Calculated properties

- HfBa2Se4 in I4/mmm: r²SCAN frequency of the lowest Γ-point optical mode (negative values denote imaginary frequencies) 37.14 cm^-1
- Ta2AlScO8 in Imm2: HSE06 frequency of the lowest Γ-point optical mode (negative values denote imaginary frequencies) 95.70 cm^-1
- HgCd2MgTe4 in P2/m: r²SCAN frequency of the lowest Γ-point optical mode (negative values denote imaginary frequencies) -56.18 cm^-1
- ordered Sn0.5Si0.5O2 in I-4: r²SCAN frequency of the lowest Γ-point optical mode (negative values denote imaginary frequencies) 121.7 cm^-1
- TiMo2GaC2 in P63/mmc: HSE06 frequency of the lowest Γ-point optical mode (negative values denote imaginary frequencies) 70.99 cm^-1
- ordered Mg0.6Cd0.4O in C2/m: r²SCAN frequency of the lowest Γ-point optical mode (negative values denote imaginary frequencies) 122.8 cm^-1, average lattice thermal conductivity at 300 K 6.028 W/m-K, lattice thermal conductivity (κ_xx + κ_yy + κ_zz)/3 at 300 K with one isotope per element 6.101 W/m-K
- Sc6AlN7 in Immm, -1.6% biaxial strain in the (001) plane: PBEsol frequency of the lowest Γ-point optical mode (negative values denote imaginary frequencies) 150.0 cm^-1
- B11 AgTi, +3.6% shear strain between [100] and [001]: EAM (force field) frequency of the lowest Γ-point optical mode (negative values denote imaginary frequencies) 80.86 cm^-1
- Cd2Sn2As2BiSb in C2: SevenNet-l3i5+D3(BJ) (machine-learned potential) frequency of the lowest Γ-point optical mode (negative values denote imaginary frequencies) 29.55 cm^-1
- Zn3Cd4S6Se in R3m, -1% biaxial strain in the (0001) plane: HSE06 frequency of the lowest Γ-point optical mode (negative values denote imaginary frequencies) 25.41 cm^-1
- RhFe5 in C2/m: r²SCAN frequency of the lowest Γ-point optical mode (negative values denote imaginary frequencies) 149.1 cm^-1
- Be2HgCd2S5 in R3m: PBEsol frequency of the lowest Γ-point optical mode (negative values denote imaginary frequencies) 25.07 cm^-1
- ZrLuBa2O6 in C2/m: PBEsol frequency of the lowest Γ-point optical mode (negative values denote imaginary frequencies) 43.29 cm^-1
- V2WIn in P4/mmm, on the lattice of Ti2WIn: r²SCAN (remark: doubtful) frequency of the lowest Γ-point optical mode (negative values denote imaginary frequencies) 100.3 cm^-1
- Bi2STeCl2 in P3m1, +2% uniaxial strain along [0001]: rVV10 frequency of the lowest Γ-point optical mode (negative values denote imaginary frequencies) 20.10 cm^-1
- Zn2Hg2SSe3 in R3m: PBEsol frequency of the lowest Γ-point optical mode (negative values denote imaginary frequencies) 18.38 cm^-1
- GaPtCr4S8 in F-43m: PET-OMat-S (machine-learned potential) frequency of the lowest Γ-point optical mode (negative values denote imaginary frequencies) -100.4 cm^-1
- Pt2NbTaS6Se2 in Cm: rVV10 frequency of the lowest Γ-point optical mode (negative values denote imaginary frequencies) 49.31 cm^-1
- GaNi6As in P4/mmm: PBEsol frequency of the lowest Γ-point optical mode (negative values denote imaginary frequencies) 127.0 cm^-1
- Ga3InPSb3 in Amm2: PBEsol frequency of the lowest Γ-point optical mode (negative values denote imaginary frequencies) 24.86 cm^-1, average lattice thermal conductivity at 300 K 6.238 W/m-K, lattice thermal conductivity (κ_xx + κ_yy + κ_zz)/3 at 300 K with one isotope per element 6.292 W/m-K
- Al3CoPt2 in P4/mmm, +0.75% uniaxial strain along [110]: HISS frequency of the lowest Γ-point optical mode (negative values denote imaginary frequencies) 52.23 cm^-1
- AlAuHf in P-6m2: PET-OMat-S (machine-learned potential) frequency of the lowest Γ-point optical mode (negative values denote imaginary frequencies) 76.55 cm^-1
- ordered Mg0.75Cd0.25Se in P-4m2: r²SCAN frequency of the lowest Γ-point optical mode (negative values denote imaginary frequencies) 47.53 cm^-1
- ordered GaP0.8As0.2 in R3m: PBEsol frequency of the lowest Γ-point optical mode (negative values denote imaginary frequencies) 50.93 cm^-1